Calculated properties

We ran r²SCAN on La2Ir4GaP3 (P-4m2) and found that its occupation n_5d per La atom is 2.3, its normalized first moment of the occupied La 5d projected density of states about EF is -3.31 eV, its occupation n_4f per La atom is 0.2, its normalized first moment of the occupied La 4f projected density of states about EF is -2.27 eV, its occupation n_5d per Ir atom is 7.9 and its normalized first moment of the occupied Ir 5d projected density of states about EF is -3.48 eV.
We ran r²SCAN on Ba4PtGa4 (P42/nmc) and found that its EFG tensor eigenvalue Vzz for Ba is -3.78 ×10²¹ V/m², its Ba-site field-gradient asymmetry parameter is 0.97, its Ba quadrupolar coupling magnitude is 21.6 MHz, its highest pure quadrupole resonance frequency of barium is 12.4 MHz, its EFG tensor eigenvalue Vzz for Ga is -2.94 ×10²¹ V/m² and its Ga-site field-gradient asymmetry parameter is 0.48.